Computed values

According to DFT-PBE, a two-dimensional crystal of Hf₂TiS₆ (both in-plane lattice constants changed by +1.5%) has an ionization potential (IP) of 6.56 eV.
According to HSE06@PBE, a two-dimensional crystal of ordered MoS₀.₅Se₁.₅ (remark: doubtful) has an ionization potential (IP) of 5.39 eV.
At the WC level, a sheet of PbBi2Se4 shows an ionization potential (IP) of 6.05 eV.
According to DFT-HSE06, a two-dimensional crystal of GeP has an ionization potential (IP) of 6.04 eV.
At the HSE06@PBE level, a sheet of GeSb2Se4 (remark: doubtful) shows an ionization potential (IP) of 5.05 eV.
According to DFT-PBE, a two-dimensional crystal of WSeTe (both in-plane lattice constants changed by +1.5%) (remark: doubtful) has an ionization potential (IP) of 4.65 eV.
At the DFT-PBEsol level, a sheet of GeTe shows an ionization potential (IP) of 4.07 eV.
At the r2SCAN+rVV10 level, a sheet of PbAsSe shows an ionization potential (IP) of 6.00 eV.